## Bi3FeO6 (P31c, #159)
PBE+U results
highest spin magnetic moment among all atomic sites: 4.130 Bohr magnetons

## ordered Ge0.5Si0.5CrSe3 (R3, #146)
r2SCAN+rVV10 results
highest spin magnetic moment among all atomic sites: 2.964 Bohr magnetons

## CsNaNiO2 (C2/m, #12)
DFT (r2SCAN) results
highest spin magnetic moment among all atomic sites: 1.380 Bohr magnetons

## HfVSe4 (R-3m, #166)
DFT-PBEsol results
highest spin magnetic moment among all atomic sites: 1.748 Bohr magnetons